First-principles data

Crystal, System, Method, Remark, Activation barrier from the separately adsorbed reactants [eV]
RhCl(CO)2* + H* → Rh(CO)2* + HCl* on Rh(211) (11.2 H/nm² precoverage), surface cell area 1.07 nm², r²SCAN+rVV10//rev-vdW-DF2, "the same calculation in rev-vdW-DF2 missed its lab check on clean surfaces' barriers; the barrier may be too low, as DFT didn't follow the whole path; DFT didn't follow the whole path; the slab's lower magnetic state isn't used", 1.54